SmIrGe2 (space group Immm); DFT-r2SCAN; heat of formation -0.89 eV/atom
Y2Ni2Al (space group C2/c); DFT-r2SCAN; real part of the dielectric function at 633 nm -5.2; imaginary part of the dielectric function at 633 nm 18
ZrRh2Ba3O9 (space group P6_3/mmc); DFT-r2SCAN; elastic constant C11 229 GPa; elastic constant C12 92.4 GPa; elastic constant C13 92.0 GPa; elastic constant C33 269 GPa; elastic constant C44 52.2 GPa
Y2NpN4 (space group Pbam); DFT-r2SCAN; elastic constant C11 341 GPa; elastic constant C12 112 GPa; elastic constant C13 84.0 GPa; elastic constant C22 236 GPa; elastic constant C23 136 GPa; elastic constant C33 333 GPa
Sn2BaO3 (space group Pnna); DFT-r2SCAN; m*_DOS (electrons) 2.5 m₀; N_C (300 K) 1e+20 per cm³; energy separation between the two lowest conduction bands 0.00 eV; effective mass of holes 0.60 m₀; DOS effective mass m*_DOS (holes) 1.1 m₀; effective DOS N_v (T = 300 K) 2.9e+19 per cm³
MgGd2Ge2 (space group P4/mbm); DFT-r2SCAN; Gd 5d orbital occupancy per atom 2.3; gadolinium 5d band centre (filled states only, Fermi level at zero) -2.12 eV; Gd 4f orbital occupancy per atom 7.0; gadolinium 4f band centre (filled states only, Fermi level at zero) -5.38 eV; Ge 4s orbital occupancy per atom 1.4; germanium 4s band centre (filled states only, Fermi level at zero) -8.65 eV
C13H14Cl2N2O2RuS (space group P-1); r²SCAN+rVV10; C 2p orbital occupancy per atom 2.9; band center ε_2p − E_VBM of occupied C states -5.04 eV; O 2p orbital occupancy per atom 4.4; band center ε_2p − E_VBM of occupied O states -5.29 eV; S 3p orbital occupancy per atom 2.7; band center ε_3p − E_VBM of occupied S states -4.90 eV
AlNi6Cr (space group P4/mmm); DFT-r2SCAN; μ_Cr 2.32 Bohr magnetons
NiCoHf4As2 (space group Pm); DFT-r2SCAN; average atomic basin volume of hafnium from Bader analysis 14.5 Å^3; average atomic basin volume of cobalt from Bader analysis 17.8 Å^3; average atomic basin volume of nickel from Bader analysis 17.8 Å^3; average atomic basin volume of arsenic from Bader analysis 21.5 Å^3
Co2ZrY2 (space group Immm); DFT-r2SCAN; principal EFG component V_zz at the Y site 4.76 ×10²¹ V/m²; EFG asymmetry parameter η at the Y site 0.48; principal EFG component V_zz at the Zr site 5.39 ×10²¹ V/m²; EFG asymmetry parameter η at the Zr site 0.78; magnitude of the Zr quadrupole coupling constant 23.0 MHz; position of the highest-frequency peak in the zirconium NQR spectrum 6.29 MHz
Cu2YbCa2O4Cl2 (space group I4/mmm); r²SCAN+U; Yb 5d orbital occupancy per atom 1.1; ytterbium 5d band centre (filled states only, Fermi level at zero) -4.85 eV; Yb 4f orbital occupancy per atom 13.5; ytterbium 4f band centre (filled states only, Fermi level at zero) -1.47 eV; Cu 3d orbital occupancy per atom 9.4; copper 3d band centre (filled states only, Fermi level at zero) -3.92 eV
Ag3SiS4 (space group I-42m); DFT-r2SCAN; bulk modulus B_0 64 GPa
PdNi6Fe5 (space group Cmmm); DFT-r2SCAN; elastic constant C44 110 GPa; elastic constant C55 116 GPa; elastic constant C66 115 GPa
HgCuCs2Cl6 (space group I4/mmm); r²SCAN+rVV10; ΔE_hull 0.0 meV per atom; cohesive energy per atom 2.94 eV/atom; ρ 4.42 g/cc; formation energy E_f calculated with spin–orbit coupling (SOC) -1.503 eV/atom
Sn4SbTe2Se (space group P2/m); r²SCAN+rVV10; CIE 1976 lightness 88; CIE a* 2; b* value 0.00; CIELAB chroma 2
indium antimonate (space group P2_1/c); DFT-r2SCAN; energy offset between the first and second valence bands 0.00 eV
Al3Na7O8 (space group P-1); DFT-r2SCAN; average atomic basin volume of sodium from Bader analysis 8.9 Å^3; average atomic basin volume of aluminum from Bader analysis 3.6 Å^3; average atomic basin volume of oxygen from Bader analysis 19.5 Å^3
Sc4C2SbSe (space group P-6m2); DFT-r2SCAN; DOS at the Fermi level 0.17 per eV per atom
AgCuBaSb2 (space group I-4m2); r²SCAN+rVV10; average partial charge on barium by Bader partitioning 1.30 e; average partial charge on copper by Bader partitioning -0.01 e; average partial charge on silver by Bader partitioning -0.21 e; average partial charge on antimony by Bader partitioning -0.54 e
Ti3Ge (space group I-4); DFT-r2SCAN; elastic constant C11 209 GPa; elastic constant C12 108 GPa; elastic constant C13 68.3 GPa; elastic constant C33 234 GPa; elastic constant C44 63.4 GPa; elastic constant C66 67.6 GPa
C6H6Br2Cl2CuN4 (space group P21/c); r²SCAN+rVV10; H 1s orbital occupancy per atom 0.6; band center ε_1s − E_VBM of occupied H states -7.35 eV; Br 4p orbital occupancy per atom 5.0; band center ε_4p − E_VBM of occupied Br states -2.68 eV; Cl 3p orbital occupancy per atom 5.6; band center ε_3p − E_VBM of occupied Cl states -1.87 eV
Ir3Co (space group Pmm2); DFT-r2SCAN; logarithmic derivative of the magnetic moment with respect to volume 0.77; bulk modulus 325 GPa
Hf4C2S (space group R-3m); DFT-r2SCAN; Hf–C nearest-neighbor distance 2.25 Å; Hf–S nearest-neighbor distance 2.67 Å
Al4YLa (space group F-43m); DFT-r2SCAN; CIE 1976 lightness 83; CIE a* -3; b* value 3; CIELAB chroma 4
CaLaIr2Ga (space group Imm2); DFT-r2SCAN (remark: metallic, and in good metals electrons carry most of the heat); ratio of bulk modulus to shear modulus 2.69; longitudinal sound velocity 3.98 km s⁻¹; transverse acoustic velocity 1.98 km s⁻¹; mean sound speed 2.23 km s⁻¹; T_Debye 239 K; κ_min 0.58 W/m-K
ZnY4Se3 (space group I4/mmm); DFT-r2SCAN; interband part of Im ε(ω) at a photon energy of 0.5 eV 40; interband part of Im ε(ω) at a photon energy of 0.75 eV 24; interband part of Im ε(ω) at a photon energy of 1 eV 19; interband part of Im ε(ω) at a photon energy of 1.25 eV 16; interband part of Im ε(ω) at a photon energy of 1.5 eV 14; interband part of Im ε(ω) at a photon energy of 2 eV 9.1
PtMgSc (space group Pnma); DFT-r2SCAN; principal EFG component V_zz at the Sc site 1.46 ×10²¹ V/m²; EFG asymmetry parameter η at the Sc site 0.21; magnitude of the Sc quadrupole coupling constant 7.78 MHz; position of the highest-frequency peak in the scandium NQR spectrum 1.66 MHz; principal EFG component V_zz at the Mg site -1.14 ×10²¹ V/m²; EFG asymmetry parameter η at the Mg site 0.23
SnNS (space group P2_1/c); r²SCAN+rVV10; ΔE_hull 65 meV per atom; cohesive energy per atom 4.08 eV/atom; ρ 3.65 g/cc; formation energy E_f calculated with spin–orbit coupling (SOC) -0.291 eV/atom
AlZnAu2Ba (space group I-4m2); DFT-r2SCAN; position of the reflectivity dip 400 nm; reflectance at the dip minimum 56 %
Y3CeRb3Se8 (space group R-3m); r²SCAN with spin–orbit coupling; VB spin splitting 0.00 meV; coefficient α of the SOC-induced valence-band spin splitting 0.00 eV Å; spin splitting of the conduction band 0.00 meV; coefficient α of the linear-in-k spin splitting in the conduction band 0.00 eV Å
Rb3SiTe3 (space group C2/m); DFT-HSE06; computed E_g^dir 2.83 eV; bandgap calculated with spin–orbit coupling (SOC) 2.48 eV; computed SOC-corrected minimum direct gap 2.68 eV
C8H18Cu2I2N2 (space group P21/c); r²SCAN with spin–orbit coupling; r²SCAN energy gap with spin-orbit interaction 2.95 eV